compound	space group	case	method	remark	result
wurtzite GaN	P63mc	Sc on Ga's site next to interstitial N, in its lowest form at each charge	HSE	it may have changed its form; not checked against measurements	(0/-1) charge transition level above the VBM at -2% biaxial strain in the (001) plane 2.194 eV
HfSiO4	I41/amd	Si on Hf's site next to a vacancy of O, in its lowest form at each charge	HSE	the supercell may bias an open shell's anisotropy; it may have changed its form; not checked against measurements	(0/-1) charge transition level above the VBM at -2% biaxial strain in the (001) plane 5.217 eV; (0/-1) charge transition level above the VBM at +2% biaxial strain in the (001) plane 4.150 eV